Computed values

orthorhombic Sb$_3$N$_5$ (Imm2)
functional: GGA-PBE
formation energy from the elements: 0.97 eV atom⁻¹